First-principles data

* lanthanum titanium niobium oxide LaTiNbO6 in P2_1/c: r²SCAN density ρ 5.49 g cm⁻³, formation energy ΔE_cp relative to the most competing phases -3 meV per atom, E_coh 6.96 eV per atom
* cesium bismuth mercury selenide CsBiHgSe3 in Cmcm: r2SCAN+rVV10 density ρ 6.79 g cm⁻³, formation energy ΔE_cp relative to the most competing phases 9 meV per atom, E_coh 2.74 eV per atom
* MgPd3In2 in P6/mmm: PBEsol density ρ 8.09 g cm⁻³, total DOS at the Fermi energy 0.30 per eV per atom
* sodium disilicate in Cc: r2SCAN+rVV10 density ρ 2.51 g cm⁻³, formation energy ΔE_cp relative to the most competing phases 12 meV per atom, E_coh 5.65 eV per atom [measured: Na2Si2O5 (natrosilite (β), P21/c): density 2.48 g/cm³ (measured specific gravity)]